## Ge₂As₂STe₄ (Cm, no. 8)
DFT-r2SCAN results
remark: doubtful: the gap is so narrow that the bands may be inverted
hole effective mass (harmonic mean over directions): 0.187 m0